Simulation summary

rhombohedral LaAlO3, diffusion of interstitial Ru, path: the lowest for long-range travel, charge +1 / HSE06 hybrid DFT (remark: an unconfirmed saddle; not checked against measurements) / diffusion barrier 2.50 eV
monoclinic BiSbTe3 (space group P2/m), Si_Bi center, ordered alloy / DD-RSH-CAM / shortest Si–Te bond length, q = -1 2.76 angstrom / displacement of Si from the lattice site in charge state -1 0.02 angstrom
clean (111) facet of bixbyite-structured In2O3, surface In atom (bonded to 5 O, and to N of the adsorbate; 1.0 Å below the adsorbate-free surface's top heavy atom; one of 2 alike) beside intact adsorbed HfCp(NMe2)3, surface coverage 0.56 nm⁻² / r2SCAN ΔSCF on r2SCAN+rVV10 geometries (remark: its lab check passed, but had no case like this; its calibration, in a metal, may not carry over; at best metastable, as a reacted form is lower) / EB(In 3d5/2) (adsorbate-free surface E_vac = 0, calibrated to one experimental line) 449.47 eV
wurtzite GaN (space group P6_3mc), nearest-neighbor Ca_Ga–As_N pair, charge +3, atom: Ca with 6 N at 2.21 to 2.49 Å, 4 Ga at 2.47 to 2.82 Å and 1 As at 2.62 Å, part of the defect / r2SCAN ΔSCF (remark: such values missed their lab check, which had only other elements) / Ca 2p core-level binding energy shift relative to substitutional Ca on the Ga site in charge state -1 1.78 eV / initial-state component of the Ca 2p XPS chemical shift, referenced to calcium substituting for gallium in the -1 charge state 2.10 eV / final-state contribution to the Ca 2p core-level shift relative to Ca on the Ga site in charge state -1 -0.32 eV
the reaction SiH3CH3* → SiH2CH3* + H* on Si-terminated TaSi2(10-12) precovered with 7.9 CH3 per nm², 1.53 nm² cell / rev-vdW-DF2 (remark: this method missed its lab check on clean surfaces' barriers; the layer has a lower arrangement that the search missed; the surface itself rearranges; counts from the reactant's rearranged layer; the top may be too high, as its layer is in a higher form than the reactant's; only an estimate, as no saddle converged) / transition-state energy referenced to the vapour-phase reactant 0.13 eV / coverage-induced shift of the transition-state energy from its clean-surface value, both relative to the gas phase 0.89 eV
amorphous In-Ga-Zn oxide (In:Ga:Zn = 5:1:6), O atom (neighbours Zn at 1.95 Å (which has 4 O), Zn at 1.98 Å (4 O), In at 2.13 Å (5 O), Zn at 2.21 Å (4 O); 2.35 Å from the defect) at an O vacancy (charge +2; the missing O was bonded to 2 In and 2 Zn; nearest metals In at 2.2 Å, Zn at 2.5 Å, Zn at 2.5 Å, Zn at 2.9 Å and Zn at 3.2 Å) / LAK on r2SCAN geometries (remark: such values missed their lab check; a learned potential made the glass; includes a lasting rearrangement of the glass) / ¹⁷O NMR quadrupolar coupling parameter C_Q 1.88 MHz / EFG asymmetry parameter η 0.56
the reaction CO2* → CO* + O* on Si/Ti-terminated Ti5Si3(0001) / harmonic transition-state theory on r2SCAN+rVV10//rev-vdW-DF2 (remark: the same calculation in rev-vdW-DF2 missed its lab check on barriers; run without spin, with rev-vdW-DF2's change with spin added; the program warned about an electronic state; the saddle is mainly another motion than the bond's breaking) / log10 of the forward rate coefficient in s⁻¹ at 200 °C 7.2 / log10 of the forward rate coefficient in s⁻¹ at 300 °C 8.1 / log10 of the forward rate coefficient in s⁻¹ at 400 °C 8.8 / log10 of the reactive sticking coefficient at 300 °C 0.0
(-111) face of β-ZrF4, top Zr atom (originally bonded to 6 F) carrying 2 NMe2 (the surface has 2 F fewer), 1.80 nm² surface cell / r2SCAN+rVV10 (remark: a state may be metastable) / Bader net atomic charge (NAC) of Zr 2.68 e / net Bader charge of all ligands -0.93 e / Zr atom outward displacement 0.10 angstrom / shortest surface bond of the Zr atom 2.00 angstrom / remaining back-bond count of the Zr atom to the surface 4